Calculated properties

Mo(EtBz)2/H2O thermal ALD process for Mo on Mo(111), doses: 10 Pa for 2 s then 100 Pa for 10 s, with 5 s purges, PhEt: ethylbenzene / a mean-field microkinetic model on rev-vdW-DF2 (worse than guessing on published processes) (remark: this model missed its lab check; the precursor already loosens a ligand as it lands; the model has no sink for the precursor's carbon, so any that stays limits growth; saturation is unsure, as dense layers rebuild the surface; unlimited, CVD-like growth from an endless supply of gas, with solid C favoured; the precursor alone deposits more if its residues can form a compound; not yet steady) / net number of Mo atoms deposited per unit area per cycle at 100 °C 34 atoms/nm²
thermal ALD of MoSi2 on Mo/Si-terminated tetragonal MoSi2(110) from MoO2Cl2, then SiCl4, then H2, doses: 10 Pa for 2 s then 100 Pa for 10 s then 100 Pa for 10 s, with 5 s purges / a mean-field microkinetic model on optB88-vdW//rev-vdW-DF2 (worse than guessing on published processes) (remark: this model missed its lab check; self-limited growth, off the film's composition, with solid SiO2 favoured) / net number of Mo atoms deposited per unit area per cycle at 400 °C 0.94 atoms/nm² / net number of Si atoms deposited per unit area per cycle at 400 °C 0.00 atoms/nm²
thermal ALD of Mo2N on Mo/N-terminated β-Mo2N(001) from MoCl5, then H2, then NH3, doses: 10 Pa for 2 s then 100 Pa for 10 s then 100 Pa for 10 s, with 5 s purges / a mean-field microkinetic model on r2SCAN+rVV10//rev-vdW-DF2 (worse than guessing on published processes) (remark: this model missed its lab check; the model lacks some of a nitride's states, so a lack of growth may be false; saturation is unsure, as dense layers rebuild the surface; no growth of Mo2N, with solid MoCl2 favoured; that may be false, as this functional puts deposition too far uphill) / net number of Mo atoms deposited per unit area per cycle at 100 °C 0.00 atoms/nm² / net number of N atoms deposited per unit area per cycle at 100 °C 0.00 atoms/nm²
thermal ALD of Mo5Si3 on Si-terminated Mo5Si3(110) from MoBr4, then SiCl4, then H2, doses: 10 Pa for 2 s then 100 Pa for 10 s then 100 Pa for 10 s, with 5 s purges / a mean-field microkinetic model on optB88-vdW//rev-vdW-DF2 (worse than guessing on published processes) (remark: this model missed its lab check; growth from the precursor alone may be false; some by-products' volatility is assumed; no growth of Mo5Si3; that may be false, as this functional puts deposition too far uphill) / net number of Mo atoms deposited per unit area per cycle at 200 °C 0.00 atoms/nm² / net number of Si atoms deposited per unit area per cycle at 200 °C 0.00 atoms/nm² / net number of Mo atoms deposited per unit area per cycle at 300 °C 0.00 atoms/nm² / net number of Si atoms deposited per unit area per cycle at 300 °C 0.00 atoms/nm²